Crystal, Symmetry, System, Method, Result
Rb2KTlI4, No. 10, under uniaxial strain of +2.4% in the [100] direction, r2SCAN meta-GGA, largest Tl–ligand distance in the first coordination shell 3.579 angstrom; ⟨ε_⊥⟩ -0.852 %
Li2ScTlS2Se2, No. 1, under uniaxial strain of -1.5% in the [010] direction, HSE06 hybrid DFT, largest Tl–ligand distance in the first coordination shell 2.640 angstrom; ⟨ε_⊥⟩ 0.590 %
Tl2Pb2S3, C2/m, -2% biaxial strain in the (001) plane, r2SCAN+rVV10, largest Tl–ligand distance in the first coordination shell 3.264 angstrom; out-of-plane strain normal to (001) 1.876 %